Y6Sb3AsSe2 [#5] | optB88-vdW | density of states within about 0.4 eV of the Fermi level: 0.326 states/eV per atom
ordered ZnIn1.5Ga0.5O4 [#166] | vdW-DF-cx (remark: doubtful: it includes the strain energy of another functional's geometry) | energy of formation: -1.70 eV per atom
V2Al [#63], (010)-plane biaxial strain: +2% | vdW-DF-cx | density of states within about 0.2 eV of the Fermi level: 0.961 states/eV per atom
ordered Ga0.5Al1.5NP [#156] | PBEsol | calculated band gap: 0.00 eV
ordered Hg0.2Cd0.8Se0.2Te0.8 [#160], (0001)-plane biaxial strain: +0.75% | LDA | energy relative to the unstrained cell: 0.893 meV/atom | mean in-plane stress, positive in tension: 0.587 GPa
Mo2Cr3Fe [#166] | r2SCAN | density of states within about 0.2 eV of the Fermi level: 1.352 states/eV per atom
Fe3N2 [I4/mmm], +1.5% uniaxial strain along [100], other dimensions held | WC (remark: not the ground state) | net moment: 0.00 μB per atom
PbSnSe2 [#123] | r²SCAN+SOC | volume: 28.2 Å³ per atom